Pb₂OPo in P4/nmm; BEEF-vdW; lowest optical phonon at the zone centre (negative if imaginary): -79.00 cm⁻¹
RuCu₂O₂F₄ in C2/m; SevenNet-0 (machine-learned potential); lowest optical phonon at the zone centre (negative if imaginary): 60.99 cm⁻¹